Calculated properties

According to RPBE//rev-vdW-DF2, the formation of Al(CH3CH(CH2)CH3)* and Cl* from Al(CH3CH(CH2)CH3)Cl* on the Al-terminated (110) facet of Al3Ta (remark: no saddle was found on the path; the top lies below the separated reactants or products) has a maximum energy along the proposed reaction path, relative to the adsorbed reactant of 0.34 eV.
According to r²SCAN+rVV10, the reaction SiHCl(g) + H* → SiH2Cl* (insertion in a surface bond) at a surface Si atom at a step's edge on stepped H-terminated 4H-SiC(000-1) surface with bilayer-high steps (2.62 nm² supercell) has a TS distance between the two Si atoms that become bonded of 2.43 Å, a d(Si–H) at the TS (bond formed) of 1.58 Å, a d(Si–H) at the TS (bond cleaved) of 1.94 Å and a minimum possible magnitude of the imaginary frequency at the saddle point of 456 cm⁻¹.